Calculated properties

[HSE06 on r2SCAN geometries] amorphous In-Ga oxide (In:Ga = 1:2), O atom (bonded to 2 In and 1 Ga at 1.78 to 2.13 Å), defect-free, quenched sample 3 (remark: such values missed their lab check; a learned potential made the glass): ¹⁷O QCC (C_Q) = 6.59 MHz
[DFT-r2SCAN] amorphous In-Zn oxide (In:Zn = 5:1), O atom (bonded to 4 In at 2.15 to 2.20 Å), defect-free, quenched sample 4 (remark: such values missed their lab check; a learned potential made the glass): ¹⁷O QCC (C_Q) = 1.73 MHz, quadrupolar asymmetry = 0.32
[HSE06 on r2SCAN geometries] In-Ga-Zn oxide (amorphous, 3:2:1 metal atomic ratio), O atom (bonded to 2 In and 2 Ga; to 2 In and 1 Ga without the defect; 3.15 Å from the defect) at an O vacancy holding one H (charge -1; as H on metal; the missing O was bonded to 2 In, 1 Ga and 1 Zn; nearest metals Ga at 2.1 Å, In at 2.1 Å, Zn at 2.5 Å, In at 2.5 Å and In at 3.6 Å) (remark: such values missed their lab check; a learned potential made the glass; metals trap two of the electrons, and in HSE06 such forms are almost never as stable as charge +1; includes a lasting rearrangement of the glass): ¹⁷O QCC (C_Q) = 3.34 MHz
[HSE06 on r2SCAN geometries] amorphous oxide of Ga and Zn in the atomic ratio 1:2, O atom (bonded to 1 Ga and 3 Zn at 1.90 to 2.23 Å), quenched structure 6, no defects (remark: such values missed their lab check; a learned potential made the glass): ¹⁷O QCC (C_Q) = -2.47 MHz
[LAK on r2SCAN geometries] amorphous In-Ga oxide (In:Ga = 1:5), O atom (bonded to 3 Ga; to 4 Ga without the defect; 2.50 Å from the defect) at an O vacancy holding one H (charge -1; as H on metal; the missing O was bonded to 3 Ga; nearest metals Ga at 1.4 Å, Ga at 1.9 Å, Ga at 2.0 Å, Ga at 3.2 Å and Ga at 3.5 Å) (remark: such values missed their lab check; a learned potential made the glass; metals trap two of the electrons, and in HSE06 such forms are almost never as stable as charge +1; the sign means little, as η is near 1): ¹⁷O QCC (C_Q) = -5.14 MHz
[LAK on r2SCAN geometries] amorphous oxide of In and Ga in the atomic ratio 2:1, O atom (bonded to 2 In and 1 Ga; 3.93 Å from the defect) at interstitial H (charge -1; as a hydroxyl; nearest metals In at 2.1 Å, In at 2.4 Å, In at 2.4 Å, In at 2.7 Å and In at 2.8 Å) (remark: such values missed their lab check; a learned potential made the glass; the structure isn't a minimum in HSE06; it may ionize in a larger cell; metals trap two of the electrons, and in HSE06 such forms are almost never as stable as charge +1): ¹⁷O QCC (C_Q) = 3.99 MHz
[DFT-r2SCAN] amorphous oxide of Ga and Zn in the atomic ratio 1:1, O atom (bonded to 2 Ga and 1 Zn at 1.87 to 1.92 Å), quenched structure 7, no defects (remark: such values missed their lab check; a learned potential made the glass): ¹⁷O QCC (C_Q) = 4.58 MHz, quadrupolar asymmetry = 0.33
[LAK on r2SCAN geometries] amorphous In-Ga oxide (In:Ga = 1:1), O atom (bonded to 4 In; 3.07 Å from the defect) at an O vacancy (charge +2; the missing O was bonded to 2 In and 1 Ga; nearest metals In at 2.3 Å, In at 2.4 Å, Ga at 3.3 Å, In at 3.4 Å and In at 3.6 Å) (remark: such values missed their lab check; a learned potential made the glass): ¹⁷O QCC (C_Q) = -1.63 MHz